| Formula | Space group | System | Functional | Result |
|---|---|---|---|---|
| BaMg2Sb2 | P-3m1 | - | r2SCAN and r2SCAN+rVV10 | frequency of the highest polar LO mode 265 cm-1 |
| ordered Ge₀.₅Si₀.₅ | No. 164 | at 300 K | DFT (r2SCAN) | phonon thermal conductivity 66 W/(m K); lattice thermal conductivity κ_l in the absence of isotopic disorder 75 W/(m K); κ_ph with boundary scattering for 100 nm grains 22 W/(m K); lattice thermal diffusivity (D_lat) 39 mm²/s; heat capacity at constant volume (C_v) 1.67 MJ/(m³ K); anharmonic phonon line width in % of frequency (heat-capacity-weighted average) 0.32 |